Computed values

Calculations on CuGeF₆ in R3̄ with DFT-PBEsol yield a ΔH_f of -2.06 eV/atom.

With DFT-PBEsol, we obtain for Nb4WCr3N4 in Amm2 (+1% uniaxial strain along [100]) an atomic volume of 11.3 Å³ per atom.

Calculations on Ti₅Fe₄Rh in P4/mmm with AM05 yield a DOS within ~0.2 eV of E_F of 0.687 states/eV per atom, a spin polarization near the Fermi level of 8.75 % and a max. atomic spin moment m_s of 0.132 μ_B.

Calculations on AlBNP in C2/m with rev-vdW-DF2 yield a bulk elastic modulus of 117 GPa.